## amorphous multicomponent oxide with In, Ga and Zn cations in a mole ratio of 2:1:3, metal with a share of the trapped electrons at an O vacancy holding one H (charge -1; with two electrons trapped on metals)
HSE06 ΔSCF on r2SCAN geometries results
remark: not checked against measurements; a learned potential made the glass; most sites may ionize in a larger cell; some sites include a lasting rearrangement of the glass; most sites are probably less stable than at charge +1
scatter (1σ) of the core-level Ga 2p binding-energy shift (over 6 sites where that is Ga): 0.30 eV

## amorphous In-Ga-Zn oxide (In:Ga:Zn = 3:1:1), metal with a share of the trapped electrons at an O vacancy holding one H (charge -1; with two electrons trapped on metals)
HSE06 ΔSCF on r2SCAN geometries results
remark: not checked against measurements; a learned potential made the glass; most sites may ionize in a larger cell; some sites aren't minima in HSE06; some sites include a lasting rearrangement of the glass; most sites are probably less stable than at charge +1
scatter (1σ) of the core-level Ga 2p binding-energy shift (over 14 sites where that is Ga): 0.33 eV

## a-InGaZnO4, metal atom (of those within 4 Å) whose 1s level changes most at interstitial H (charge +1)
r2SCAN ΔSCF results
remark: not checked against measurements; a learned potential made the glass; some sites include a lasting rearrangement of the glass
scatter (1σ) of the core-level Ga 2p binding-energy shift (over 26 sites where that is Ga): 0.24 eV
scatter (1σ) of the core-level In 3d binding-energy shift (over 13 sites where that is In): 0.31 eV

## amorphous multicomponent oxide with In, Ga and Zn cations in a mole ratio of 1:4:1, metal atom (of those within 4 Å) whose 1s level changes most at interstitial H (charge +1)
HSE06 ΔSCF on r2SCAN geometries results
remark: not checked against measurements; a learned potential made the glass; some sites include a lasting rearrangement of the glass
scatter (1σ) of the core-level Ga 2p binding-energy shift (over 24 sites where that is Ga): 0.24 eV
scatter (1σ) of the core-level Zn 2p binding-energy shift (over 5 sites where that is Zn): 0.50 eV